First-principles data

Mg₄Ag₃Sn (space group R3̄m), neutral vacancy on the Sn sublattice, 32-atom supercell
functional: r²SCAN
average nearest-neighbor outward relaxation at the defect site: -0.108 angstrom
largest displacement magnitude among host-lattice atoms: 0.221 angstrom